Q: What does PBE give for the (010) face of CoAuSe4 (P2_1/c) (12.0 Å slab)?
A: The net magnetic moment μ is 0.09 μB/atom.

Task: estimate the vdW-DF-C09 result for the (110) face of Mn2PdNi (P4/mmm) (4.1 Å slab).
Answer: net magnetic moment μ 2.22 μB/atom

Q: What does PBE+D3(BJ) give for 2H-VS2 (P63/mmc)?
A: The net magnetic moment μ is 0.26 μB/atom.

Task: estimate the LAK result for RuCoRh (P3m1).
Answer: net magnetic moment μ 0.80 μB/atom

Q: What does r2SCAN give for orthorhombic chromium vanadate?
A: The net magnetic moment μ is 0.50 μB/atom.

Q: What does PBE give for a (111) film of iron (Fe) (with a thickness of about 10 Å)?
A: The net magnetic moment μ is 0.99 μB/atom.

Task: estimate the r2SCAN result for a (110) film of CoFe (with a thickness of about 8 Å).
Answer: net magnetic moment μ 2.37 μB/atom

Q: What does PBE give for a sheet of CdI2-type FeBr2 (P-3m1) (1 layer)?
A: The net magnetic moment μ is 1.33 μB/atom.

Q: What does rVV10 give for hexagonal FeTe (P63/mmc)?
A: The net magnetic moment μ is 0.75 μB/atom.

Q: What does PBEsol give for Fe2AsCl (P4mm)?
A: The net magnetic moment μ is 1.16 μB/atom.

Q: What does WC give for a (001) film of Co3Pd2 (~8 Å thick ({210} of the parent cubic lattice))?
A: The net magnetic moment μ is 1.25 μB/atom.

Task: estimate the PBEsol result for the (100) surface of MnFeB2 (Pmn21) (4.4 Å film).
Answer: net magnetic moment μ 0.85 μB/atom